DFT results

[PBE] KLa2VO5 in I4/mcm: cell volume per atom = 15.6 Å³/atom
[HSEsol] Cs2RbI3 in Immm: cell volume per atom = 53.8 Å³/atom
[r2SCAN+D4] GaGeI3Br2 in P-1: cell volume per atom = 37.5 Å³/atom
[PBE] Ce2ScSi2 in P4/mbm: cell volume per atom = 23.2 Å³/atom
[r²SCAN] RaCO3 in P63mc: cell volume per atom = 16.4 Å³/atom
[r2SCAN+U] Na2NiAlF7 in Imma: cell volume per atom = 11.7 Å³/atom
[PBE] NiGeP2 in Immm: cell volume per atom = 16.0 Å³/atom
[r²SCAN] Ce3Au4Si4 in Immm: cell volume per atom = 21.0 Å³/atom
[r²SCAN] SrTaF7 in P21/m: cell volume per atom = 13.1 Å³/atom
[r²SCAN] NaBC5 in Pm: cell volume per atom = 11.1 Å³/atom
[PBE] V3ReOs2Be2 in C2: cell volume per atom = 12.6 Å³/atom
[r2SCAN+rVV10] Pb2OBrCl in Cmme: cell volume per atom = 25.5 Å³/atom